Computed values

According to rev-vdW-DF2//r²SCAN+rVV10, bis(ethylcyclopentadienyl)ruthenium adsorbed on bare a-HfO$_2$ (1.19 nm² surface unit cell) (remark: this method missed its lab check on desorption; crowded by its periodic images; one patch of a glass that a learned potential made) has a molecular ΔE$_{ads}$ (negative for binding) of -1.23 eV.